Calculated properties

According to r2SCAN, calcium pyroarsenate (Ca<sub>2</sub>As<sub>2</sub>O<sub>7</sub>) in No. 5 has a magnetic moment per atom of 0.00 μB per atom.
At the r2SCAN level, ErMgNi in P-62m (remark: 4f moments left out) shows a magnetic moment per atom of 0.00 μB per atom.